| Crystal | Symmetry | System | Functional | Remark | Result |
|---|---|---|---|---|---|
| interstitial H near the interface of SiO2 on GaN(1-100) | - | 0.1 Å into the amorphous SiO2 from interface 1, bonded to 1 O at charge +1, bonded to 1 Si at charge -1 | hybrid DFT (HSE06) | one site in one model; one charge is only metastable; the H stays a proton, with its electrons on the stack's own atoms; its depth differs with its charge; this method missed its lab check | defect transition level (+1/0) above E_V of GaN 3.47 eV; E_CBM(GaN) − ε(+1/0) -0.26 eV; thermodynamic transition level ε(+1/0) relative to the valence band maximum of amorphous SiO2 4.37 eV; E_CBM(a-SiO2) − ε(+1/0) 3.10 eV |
| amorphous indium gallium oxide with an atomic In:Ga ratio of 1:1 | - | H atom (neighbours Ga at 1.61 Å (which has 3 O), In at 2.07 Å (5 O); nearest O at 2.57 and 2.65 Å) at an O vacancy holding one H (charge 0; as H on metal; the missing O was bonded to 1 In and 2 Ga; nearest metals Ga at 1.8 Å, In at 2.1 Å, Ga at 2.8 Å, In at 3.5 Å and Ga at 3.7 Å) | HSE06 on r²SCAN geometries | not checked against measurements; a learned potential made the glass; it may ionize in a larger cell; this form is never the stable one in HSE06 | A_iso(¹H) 17.9 MHz; ¹H hyperfine coupling tensor principal component (smallest in magnitude) 14.0 MHz; A_mid(¹H) (hyperfine principal value of intermediate magnitude) 15.3 MHz; ¹H hyperfine coupling tensor principal component (largest in magnitude) 24.4 MHz |
| bare Si0.5Ge0.5(100) with buckled dimers (p(2×2)) | - | etch step NF3(g) → F (on 1 Si) + NF2 (on 1 Ge) (NF3 breaking its N-F bond), 1.22 nm² slab model | r²SCAN+rVV10 | its k-points omit Γ, so the gap may be too wide; one random arrangement of the alloy | slab HOMO energy vs. vacuum before the reaction step -5.29 eV; energy of the lowest unoccupied state of the initial slab, referenced to vacuum -4.72 eV |
| gas-phase ligand exchange Ru(C2H5)Cp(CO)2 + Al(CH3)3 → Ru(C2H5)(CH3)(CO)2 + Al(CH3)2Cp | - | - | ωB97X-D3(BJ) | - | first reactant's reacting Ru–C bond length 2.25 angstrom; BO_Mayer(Ru–C) of the reacting bond in reactant 1 1.82; Hirshfeld partial charge on the Ru atom of the first reactant 0.33 e; length of the aluminum–carbon bond that reacts in the second reactant 1.96 angstrom; second-reactant Mayer bond order for the Al–C bond that undergoes reaction 1.05; Hirshfeld charge on Al in the second reactant 0.59 e |
| alpha-As2Te3 | C2/m, #12 | iridium on the arsenic site, Wyckoff position 4i, 6-fold coordinated by Te, average bond length 2.87 Å | DD-RSH-CAM | a lower state may be missing; this method missed its lab check | sole stable charge state 0.00 e |
| tetragonal TiAlN2 | I41/amd, #141 | migration of the phosphorus interstitial, kick-out ground state (P substituting for N, the N ejected), highest-energy transition state of the three-dimensional diffusion network, 2 N, 1 Al and 1 Ti neighbours of P, Al atoms pushed off their sites | DFT (r2SCAN) | rough, from a coarse k-mesh | relaxation volume ΔV_rel 22.0 Å^3 |
| α-cristobalite SiO2(101) with a single-silanol density of 4.9 nm⁻² | - | band of the symmetric C-H stretch of CH2 bonded to C and Ru (2 modes per cell) at the reacting site after the step O-H* + Ru(EtCp)(dmpd) → O-Ru(dmpd)* + EtCpH (dmpd = 2,4-dimethylpentadienyl), A_cell = 1.6 nm² | DFT-PBEsol | such values missed their lab check in r2SCAN+rVV10; the product may have lower forms | intensity-weighted centroid of the harmonic frequencies 2994 cm-1 |
| Ta2N | P-31m | Mg on Ta's site | DFT (r2SCAN) | - | Bader charge on Mg 1.65 e; Mg magnetic moment 0 Bohr magnetons; relaxation volume ΔV_rel -0.3 Å^3; shortest magnesium-nitrogen distance 2.19 angstrom |
| hexagonal BN | - | complex of a boron vacancy and carbon on the boron site, at the measured lattice, charge 0, spin 1, about Cs symmetry, nucleus: B with 3 N at 1.39 to 1.47 Å, 3.95 Å from the atom with the most spin | hybrid DFT (HSE06) | not fully relaxed | ¹¹B quadrupolar coupling constant C_Q 3.38 MHz; η_EFG 0.19; Voronoi spin population of the atom -0.002 electrons; N_s↑ − N_s↓ in the atom's PAW sphere -0.002 electrons; N_p↑ − N_p↓ in the atom's PAW sphere -0.007 electrons |
| bare h-La2O3(0001) | - | surface O atom (bonded to 3 La, and to Ru of the adsorbate; 0.1 Å above the adsorbate-free surface's top heavy atom) beside intact adsorbed RuO4, coverage 0.83 × 10¹⁴ cm⁻² | r²SCAN ΔSCF on r²SCAN+rVV10 geometries | its lab check passed, but had no case like this; the substrate's O line converged slowly; a little less sure, as it converged slowly | O 1s core-level shift with respect to the substrate line 0.18 eV; ΔBE_final(O 1s) vs. substrate peak -0.39 eV |
| SiO2/4H-SiC(11-20) | - | Si atom (bonded to 4 C at 1.87 to 1.93 Å; 3.0 Å from the defect's centre; 3.8 Å into the 4H-SiC from the interface) at a Si vacancy (charge +1; spin moment 1 μB; 2.2 Å into the 4H-SiC from the interface) in a stack | PBEsol ΔSCF on HSE06 geometries | atoms' shifts narrowly missed their lab check; one small model of the interface; includes a wider rearrangement of the stack; atoms move off their sites; the frozen core made Si's shifts 12% too large in test molecules | Si 2p chemical shift due to initial-state effects, relative to the same atom in the defect-free system 0.52 eV; final-state contribution to the Si 2p core-level shift relative to the same atom without the defect -0.06 eV |
| initially bare (110)-oriented rutile GeO2 after replacement of 3.7 × 10¹⁴ O atoms/cm² with 2 F per atom removed | - | A = 1.07 nm² per surface cell | r²SCAN+rVV10 | from a provisional projection; sensitive to the slab's thickness | average F–Ge ICOHP of added F bonded to 1 Ge -7.55 eV; ICOBI-derived mean bond order of F–Ge bonds formed by added F having 1 Ge in the first coordination shell 0.64 |
| monoclinic HfO2 | - | complex of tungsten on the hafnium site and calcium on the hafnium site, charge +1, spin 1/2, about C1 symmetry, nucleus: Hf with 7 O at 2.04 to 2.23 Å, 2.22 Å from the atom with the most spin | hybrid DFT (HSE06) | this charge is never the stable one; the isotropic part lacks core polarization | hafnium-177 hyperfine interaction tensor eigenvalue closest to zero -13.9 MHz; principal component of A(¹⁷⁷Hf) with the second-largest magnitude -14.7 MHz; ¹⁷⁷Hf HFC principal value A_ii (greatest in magnitude) -16.3 MHz |
| 4H-SiC | - | gold on the silicon site, 4H polytype, charge 0, spin 3/2, on the hexagonal site of Si, about C3v symmetry, nucleus: C with 4 Si at 1.87 to 1.89 Å, 4.77 Å from the atom with the most spin, mean of 6 alike | PBEsol on HSE06 geometries | - | A_iso(¹³C) 4.36 MHz; b(¹³C) (where A∥ = a + 2b) 1.65 MHz; Voronoi spin population of the atom 0.045 electrons |
| a bilayer of MoSiGeN4 (N-Ge-N-Mo-N-Si-N from the bottom) on MoSi2N4 sliding from AbBcBbA BcCaCcB to AbBcBbA CaAbAaC stacking | - | sites lettered from the bottom, anions in capitals, strained to a common lattice | DFT (LDA) | not checked against measurements | lattice constant 2.902 angstrom; change in the vacuum-to-vacuum electric potential difference, top minus bottom -228.1 mV; switchable out-of-plane polarization P_2D (half the absolute change in dipole per area) 1.010 pC/m; sliding barrier (out of AbBcBbA BcCaCcB stacking) 13.48 meV per unit cell; sliding barrier per area (out of AbBcBbA BcCaCcB stacking) 1.849 meV/Å²; sliding barrier (out of AbBcBbA CaAbAaC stacking) 8.10 meV per unit cell |
| reaction AlH2(dmap)* → AlH(dmap)* + H* on Ni(111) | - | dmap: 1-dimethylamino-2-propoxide | rev-vdW-DF2 | this method puts whole depositions too far uphill | ΔE_r (each adsorbed species calculated separately) 0.45 eV |
| amorphous InGaZnO4 (a-InGaZnO4) | - | Zn atom (bonded to 4 O; 2.34 Å from the defect) at an O vacancy with one H 2.3 Å away (charge -1; as H on metal; the missing O was bonded to 1 In and 2 Ga; the metals nearest to the vacant site are Ga at 1.5 Å, Zn at 1.6 Å, Zn at 2.3 Å, Ga at 2.5 Å and Ga at 3.0 Å) | DFT (r2SCAN) | such values missed their lab check; a learned potential made the glass; metals trap two of the electrons, and in HSE06 such forms are almost never as stable as charge +1; the sign means little, as η is near 1 | nuclear quadrupole coupling constant C_Q of ⁶⁷Zn 30.1 MHz; quadrupolar asymmetry 0.92 |
| amorphous In-Ga-Zn oxide (In:Ga:Zn = 1:2:1) | - | O atom (bonded to 1 In, 1 Ga and 1 Zn; 3.05 Å from the defect) at an O vacancy holding one H (charge +1; as H on metal; the missing O was bonded to 2 In and 1 Ga; nearest metals Ga at 1.9 Å, In at 2.3 Å, In at 2.3 Å, Zn at 3.0 Å and In at 3.7 Å) | DFT (r2SCAN) | such values missed their lab check; a learned potential made the glass | ¹⁷O quadrupolar coupling constant C_Q 5.48 MHz; quadrupolar asymmetry 0.17 |
| thermal atomic layer deposition of Rh on Rh(100) using CpRh(CO)2 and O3 | - | doses: 10 Pa for 2 s then 100 Pa for 10 s, with 5 s purges | a mean-field microkinetic model on rev-vdW-DF2 (worse than guessing on published processes) | this model missed its lab check; the precursor already loosens a ligand as it lands; the model has no sink for the precursor's carbon, so any that stays limits growth; saturation is unsure, as dense layers rebuild the surface; the precursor may go on decomposing, so the real window may end far lower; the film may be impure | onset temperature of the ALD window in a scan from 50 to 400 °C 175 °C |
| heavily doped InSb (F-43m) with 1.56% substitution of Sb by S ([S] = 2.3×10²⁰ cm⁻³) | - | periodic dopant array, charge state q = 0, cell fixed to the undoped r2SCAN+rVV10 lattice, no SOC | TASK on r²SCAN geometries | not checked against measurements; the sampled k-points may miss some valleys | Fermi energy above the conduction band edge for jellium doping of the pure host to the same electron density 0.898 eV |
| surface reaction SiH3CH3(ads) → SiH2CH3(ads) + H(ads) on Ni/Si-terminated NiSi(111) initially covered with CO at 8.6 per nm² | - | lateral cell area: 1.16 nm² | RPBE//rev-vdW-DF2 | the surface itself rearranges; the layer rearranges into a higher form than its reference, and a lower one may exist | reverse activation barrier from the separately adsorbed products 1.51 eV |
| trigonal Ni2Al3 | P-3m1, #164 | migration of the iodine interstitial, host Al pushed off its site and replaced by I in the relaxed initial state | RPBE on rescaled r²SCAN geometries | not checked against measurements; the lowest interstitial has a host atom off its site, which may take a high barrier to reach; in the undisturbed crystal it would dissolve less, bind to vacancies much more strongly and perhaps move faster; reaching this path from the most stable site may cost more | migration energy for three-dimensional diffusion excluding zero-point energy 1.19 eV; ZPE-corrected 3D migration barrier (ZPE from r2SCAN) 1.18 eV |
| added carbon atom in amorphous Al60Ti40 | - | in one cell, at the highest saddle of the easiest endless path, with nearby atoms Al 1.94, Ti 2.01, Ti 2.01, Ti 2.07, Al 2.13 Å away, without zero-point energy | RPBE on rescaled r²SCAN geometries | not checked against measurements; for H in metallic glasses such barriers are mostly above the measured ones; a learned potential made the glass | permeation activation energy E_perm per atom, with bulk diamond as carbon reference 0.78 eV; E_a for diffusion 1.83 eV |
| reaction [MoO(OH)3(H2O)] + C6H8O7 ⇌ [MoO(C6H5O7)(H2O)2] + 2 H2O in aqueous solution | - | ligand, in any protonation state: citrate | PBE0-D3(BJ)/SMD//B3LYP-D4 with no outer waters | not checked against measurements, and ωB97M-V/SMD's mean absolute error on binding constants is 9.3 log units | log K at 25 °C 5.4 |
| Si(100)-(2×1), with one H on each dimer atom | - | etch step (*Si)2SiI2 + HI(g) → (*Si)SiI3 + *SiH (HI breaking the Si-Si back bond; once the site has reacted with 1 HI), 1.18 nm² cell | r²SCAN+rVV10 | - | barrier ZPE correction (referenced to the adsorbed initial state) -0.03 eV; zero-point energy correction to the TS energy with respect to the isolated reactants -0.01 eV; ΔZPE for reactant adsorption 0.02 eV; ΔZPE of reaction, from isolated reactants to product 0.08 eV |
| splitting of adsorbed N2 into 2 adsorbed nitrogen atoms on the ruthenium (10-15) surface carrying 8.9 NH species per square nanometer | - | lateral cell area: 1.35 nm² | harmonic transition-state theory on optB88-vdW//rev-vdW-DF2 | the same calculation in rev-vdW-DF2 missed its lab check on clean surfaces' barriers; the barrier may be too high, as the path starts above the reactants' lowest state | log10 k_fwd (s⁻¹) at 200 °C 0.3; log10 k_fwd (s⁻¹) at 300 °C 2.3; log10 k_fwd (s⁻¹) at 400 °C 3.7; log10 of the reactive uptake coefficient at 300 °C, excluding site blocking by the layer -12.2 |
| amorphous indium zinc oxide with an atomic In:Zn ratio of 5:1 | - | O atom (of a hydroxyl; neighbours Zn at 1.91 Å (which has 5 O), In at 2.10 Å (5 O); H at 1.005 Å; 1.0 Å from the defect) at interstitial H (charge -1; as a hydroxyl; nearest metals Zn at 2.3 Å, Zn at 2.6 Å, In at 2.7 Å, In at 2.7 Å and In at 3.0 Å) | DFT (r2SCAN) | not checked against measurements; a learned potential made the glass; it may ionize in a larger cell; metals trap two of the electrons, and in HSE06 such forms are almost never as stable as charge +1; includes a lasting rearrangement of the glass; without the cell's charged background, about 0.2 eV higher per unit of positive charge; with the core hole its sign may differ | initial-state O 1s core-level binding energy shift relative to the O average in the defect-free film 0.29 eV; O 1s binding energy shift without final-state effects, relative to the same atom in the absence of the defect -0.04 eV |
| amorphous gallium zinc oxide with an atomic Ga:Zn ratio of 5:1 | - | O atom (bonded to 2 Ga and 1 Zn; 3.79 Å from the defect) at an O vacancy with one H 4.0 Å away (charge +1; as H on metal; the missing O was bonded to 3 Ga; the metals nearest to the vacant site are Ga at 1.7 Å, Ga at 2.1 Å, Ga at 2.4 Å, Ga at 3.0 Å and Ga at 3.4 Å) | DFT (r2SCAN) | such values missed their lab check; a learned potential made the glass; includes a lasting rearrangement of the glass | ¹⁷O quadrupolar coupling constant C_Q 5.24 MHz; quadrupolar asymmetry 0.56 |
| clean (110)-oriented RuAl surface | - | surface Ru atom (bonded to 6 Al and 4 Ru, and to 2 C of the adsorbate; 0.2 Å above the adsorbate-free surface's top heavy atom; one of 2 alike) beside intact adsorbed phenol, coverage 1.00 × 10¹⁴ cm⁻² | r²SCAN ΔSCF on r²SCAN+rVV10 geometries | its lab check passed, but had no case like this; its calibration, in a metal, may not carry over | E_B(Ru 3d5/2) (E_F = 0, calibrated to one experimental line) 278.88 eV |
| In2O3(111) (bixbyite, hydroxylated, 3.4 bridging OH per nm²) | - | reaction O-H* + SiH2Cl2 → O-SiH2Cl* + HCl (first ligand exchange), lateral cell size 1.78 nm² | r²SCAN+rVV10 | this method missed its lab check on barriers; a higher saddle may lie on the way; other bonds change too; the saddle covers only part of the step | overall barrier height including desorption, max(E_j − E_i) over all states i and later states j 1.04 eV |
| SiO2 on pseudomorphic Si0.75Ge0.25(110) with the in-plane lattice constant of Si | - | Si dangling bond (backed by three Si, a centre of the Pb family) near the interface, 0.7 Å into the Si0.75Ge0.25 from interface 2, total charge 0, reaction: Si-H → H in one of that atom's back bonds | RPBE | one path at one site in one model; the end is hardly a minimum; the same calculation in HSE06 missed its lab check | reverse barrier 0.00 eV; ΔE = E_final − E_initial 1.85 eV |
| reaction Zr(CH3CH(CH2)CH3)CpCl2* → ZrCpCl2* + CH3CH(CH2)CH3* on Al-terminated D023-ZrAl3(110) | - | - | harmonic transition-state theory on optB88-vdW//rev-vdW-DF2 | the same calculation in rev-vdW-DF2 missed its lab check on barriers; the barrier may be too low, as DFT didn't follow the whole path | log10 k_fwd (s⁻¹) at 200 °C 11.9; log10 k_fwd (s⁻¹) at 300 °C 12.0; log10 k_fwd (s⁻¹) at 400 °C 12.1; log10 of the reverse rate constant in s⁻¹ at 300 °C, per site at unit coverages 3.9 |